Computed values

InGa4AsSb4 (space group Imm2), (100) surface, 6.5 Å film / r2SCAN / surface energy: 0.58 J/m²
Pb5Cd2Se2Te5 (space group Cm), As-on-Te substitution (AsTe) (site 4 of 5), site fraction 1/15 / r2SCAN / lattice constant c: 25.66 Å / mean distance from the doped site to its 6 nearest neighbours: 2.925 Å
CaZnO2(001) surface (space group Pnma), thickness t = 5.3 Å / MACE-MPA-0 (machine-learned potential) / surface energy: 0.77 J/m²
SrRhGa3(100) surface (space group I4mm), thickness t = 10.8 Å / HSE06 (remark: doubtful: it includes the strain energy of another functional's geometry) / surface energy: 0.95 J/m²
FeRhNi6 (space group P4/mmm) / PBEsol / density of states within about 0.4 eV of the Fermi level: 1.284 states/eV per atom / spin polarisation near the Fermi level: -47.58 % / largest spin moment on one atom: 2.893 μB
Fe5Co3PdNi(110) surface (space group P4mm), thickness t = 3.8 Å / HISS (remark: doubtful: it includes the strain energy of another functional's geometry) / surface energy: 1.92 J/m²
In3Ga2AlN6 (space group R3) / GFN1-xTB (tight binding) / bulk modulus: 85 GPa
Fe2CoPt3 (space group Cmmm), (010) surface, 17.0 Å film / r2SCAN / magnetic moment: 1.62 μB per atom
BaNiO3 (space group P63mc), Sc substituting for Ba, 1 in 6 / HSE06 / substitution energy: 0.51 eV
Na4LiI5 (space group R-3m), neutral I vacancy (site 3 of 3), 30-atom cell / HSE06 / mean outward shift of the defect site's first shell of neighbours: -0.020 Å / largest shift of a host atom: 0.179 Å
CsAlCl4 (space group Pnma), S-on-Cl substitution (SCl) (site 1 of 3), site fraction 1/32 / r2SCAN+D3(BJ)-ATM / net spin moment of the cell: 1 μB / largest spin moment on one atom: 0.566 μB
Sc3Ni2Ga (space group P4/mmm), Co-on-Ni substitution (CoNi), site fraction 1/8 / HSE06 / density of states within about 0.4 eV of the Fermi level: 0.479 states/eV per atom
Au3Ag(100) surface (space group I4/mmm), thickness t = 6.1 Å / WC (remark: doubtful: it includes the strain energy of another functional's geometry) / surface energy: 1.18 J/m²
W3Rh5 (space group Amm2), neutral antisite Rh on the W sublattice (RhW) (site 3 of 3), simulation box of 32 atoms / r2SCAN / mean outward shift of the defect site's first shell of neighbours: -0.005 Å / largest shift of a host atom: 0.071 Å
CsCuAs (space group C2/m), neutral As vacancy (VAs), simulation box of 36 atoms / r2SCAN / mean outward shift of the defect site's first shell of neighbours: 0.051 Å / largest shift of a host atom: 0.166 Å
LaCo4B4 (space group P42/n), (001) surface, 3.8 Å film / WC / calculated band gap: 0.00 eV
MnNiSn (space group F-43m) / PBEsol+SOC / density of states within about 0.2 eV of the Fermi level: 0.640 states/eV per atom / largest spin moment on one atom: 3.422 μB / largest orbital moment on one atom, in size: 0.019 μB
SnBr2 (space group Pnma), neutral Br vacancy (VBr) (2-fold site), simulation box of 24 atoms / r2SCAN / net spin moment of the cell: 1 μB / largest spin moment on one atom: 0.178 μB
CaGa2AsPO7 (space group R3) / LMBJ / electron effective mass: 2.32 electron masses
ZrPt3Se5Te3 (space group P3m1), Br substituting for Se (site 5 of 5), 1 in 15 / HISS / density of states within about 0.4 eV of the Fermi level: 0.273 states/eV per atom
Sn2Si6C7Ge (space group Cm), As-on-C substitution (AsC) (site 2 of 7), site fraction 1/14 / MS-PBEl (remark: doubtful: it includes the strain energy of another functional's geometry) / substitution energy: 2.82 eV
In2Al3N5 (space group C2), (100) surface, 10.9 Å film / HSE06 / surface energy: 2.78 J/m²
PdAl3(100) surface (space group Pnma), thickness t = 16.8 Å / HSE06 / density of states within about 0.2 eV of the Fermi level: 0.265 states/eV per atom
SrMnP (space group P4/nmm), neutral P-on-Mn antisite, 24-atom cell, from the pure elements / PBEsol (remark: doubtful) / formation energy: 2.07 eV